DFT results

With LDA, we obtain for an isolated sheet of hexagonal MoTe2 (3 layers) (remark: doubtful) a direction-averaged hole mass mh (harmonic mean) of 1.957 mₑ. With PBE, we obtain for the (100) ordered RuGe0.5Si0.5 surface [P21] (14.3 Å film) a work function φ of 4.46 eV. With PBE, we obtain for the (11-20) surface of Cd2PCl [P3m1] (8.6 Å film) a surface energy of 0.21 J m-2. With LDA, we obtain for an isolated sheet of HfSSe [P3m1] (1 layer) a calculated Eg (direct) of 1.434 eV. As measured, bulk BiCuOTe (P4/nmm) has a band gap of 0.4 eV (approximate value). With PBE, we obtain for the (100) BiCuOTe surface [P4/nmm] (8.0 Å film) (remark: doubtful: the gap is so narrow that the bands may be crossed or inverted) a calculated band gap of 0.12 eV. Calculations on the (001) surface of Ti4VN5 [Immm] (22.2 Å film) with PET-MAD-S 1.6 (machine-learned potential) yield a surface energy of 2.96 J m-2. With PBE, we obtain for Ca on the La site (Ca_La) (next to 8 La, 2 Pb and 2 Sn) in La6PbSn [P4/mmm] (4.17% Ca) a DOS within ~0.4 eV of EF of 1.223 states/eV per atom. Calculations on AuGaLi4Mg2 [R3m] with SevenNet-l3i5 (machine-learned potential) yield a polycrystalline shear modulus in the Voigt-Reuss-Hill approximation of 11.00 GPa, a Hill-averaged Young's modulus of 30.14 GPa, a C11 of 62.95 GPa, a C12 of 30.48 GPa, a C13 of 25.68 GPa and a C33 of 59.05 GPa.